Calculations on the Mg-Fe-Rh compound MgFe4Rh5 (space group P4/mmm) with GGA-PBEsol yield a C13 of 151.3 GPa, a C33 of 261.2 GPa, a C44 of 116.6 GPa, a highest spin magnetic moment among all atomic sites of 3.221 μB, a Poisson's ratio from the Hill-averaged bulk and shear moduli of 0.300 and a longitudinal wave velocity of the polycrystalline aggregate of 5.736 km s⁻¹.
With HSE, we obtain for a (100)-oriented surface of Na4InBr5 (sodium indium bromide) (space group I4/m) (19.2 Å film) a calculated E_gap of 3.04 eV.
Calculations on the Hf-Ti-Ru compound Hf5Ti3Ru2 (space group P1) with PET-MAD-S 1.6 (machine-learned potential) yield a ΔEf of -0.31 eV atom⁻¹.
Calculations on a (001)-oriented surface of Cr-Co compound CrCo (space group Pmma) (17.2 Å film) with r2SCAN+rVV10 yield a WF of 4.33 eV.
Calculations on La2Pt3SnSi4 (lanthanum platinum tin silicide) (space group C222) with r²SCAN yield an a-axis lattice constant of 6.119 Å, a b of 6.141 Å and a c of 10.19 Å.
Calculations on a neutral Mg vacancy in BaMgSiS4 (space group P21/m) (28-atom cell, from the pure elements) with HSE yield a formation energy of 3.71 eV.
Calculations on RbKPtTe2 (space group Imm2) with HSE yield an a-axis lattice constant of 4.005 Å, a b of 8.088 Å, a c of 10.62 Å, a crystallographic density Dx of 5.552 g cm⁻³, an average nearest-neighbor distance ⟨dNN⟩ of 3.027 Å and an average distance between Rb and its 17 nearest neighbours of 4.095 Å.
Calculations on NaCl-type potassium bromide(001) surface (13.1 Å film) with WC yield a VBM depth below vacuum of 6.01 eV. As measured, KBr (Fm-3m) has an ionisation energy of 8.37 eV (photoelectric threshold).